First-principles data

hydroxylated monoclinic HfO2(-111), with 2.3 terminal OH, 2.3 bridging OH and 2.3 H2O per nm², reaction O-H* + ZnEt2 → O-ZnEt* + C2H6 (first ligand exchange), 1.31 nm² cell | transition-state theory on ωB97M-V//r2SCAN+rVV10 (remark: r2SCAN+rVV10 missed its lab check on barriers; other bonds change too) | log10 of the surface reaction rate constant in s⁻¹, starting from the adsorbed state, at 100 °C: 5.7 | log10 of the surface reaction rate constant in s⁻¹, starting from the adsorbed state, at 200 °C: 7.4 | log10 of the surface reaction rate constant in s⁻¹, starting from the adsorbed state, at 300 °C: 8.5 | log10 of the surface reaction rate constant in s⁻¹, starting from the adsorbed state, at 400 °C: 9.3
α-cristobalite SiO2(101) with 4.9 single silanols per nm², reaction O-AlMe2* + AcOH → O-AlMe(OAc)* + CH4 (co-reactant's ligand exchange; following O-H* + AlMe3 → O-AlMe2* + CH4; the grafted Al is bonded to one O and one OH of the surface), 1.63 nm² cell | transition-state theory on HSE06-D3(BJ)//r2SCAN+rVV10 (remark: r2SCAN+rVV10 missed its lab check on barriers) | base-10 logarithm of the forward reaction rate constant (s⁻¹) from the adsorbed complex at 100 °C: 9.5 | base-10 logarithm of the forward reaction rate constant (s⁻¹) from the adsorbed complex at 200 °C: 10.3 | base-10 logarithm of the forward reaction rate constant (s⁻¹) from the adsorbed complex at 300 °C: 10.9 | base-10 logarithm of the forward reaction rate constant (s⁻¹) from the adsorbed complex at 400 °C: 11.3
hydroxylated α-Al$_2$O$_3$ substrate, (0001) face, bridging OH site density 15.3 nm⁻², reaction (O)2AlMe* + H2O → (O)2Al(OH)* + CH4 (co-reactant's ligand exchange; following O-H* + AlMe3 → O-AlMe2* + CH4 and then O-H* + O-AlMe2* → (O)2AlMe* + CH4; the grafted Al is bonded to two O and one OH of the surface), 1.37 nm² surface cell | transition-state theory on ωB97M-V//r2SCAN+rVV10 (remark: r2SCAN+rVV10 missed its lab check on barriers) | log10 of the surface reaction rate constant in s⁻¹, starting from the adsorbed state, at 300 °C: 1.8 | log10 of the surface reaction rate constant in s⁻¹, starting from the adsorbed state, at 400 °C: 3.3
otherwise clean InAs(110) surface, reaction SH* → S* + H* (decomposition of an adsorbed fragment; the group's H moves to a surface As atom that is three or more bonds from its site, and its S atom bonds to a surface In atom that is two bonds from its site) at two bonded surface atoms (In-SH and As-H), 1.57 nm² surface cell | transition-state theory on HSE06-D3(BJ)//r2SCAN+rVV10 (remark: r2SCAN+rVV10 missed its lab check on barriers) | log k (base 10, s⁻¹), 400 °C: 4.3 | log k (base 10, s⁻¹), 550 °C: 5.5 | log k (base 10, s⁻¹), 700 °C: 6.4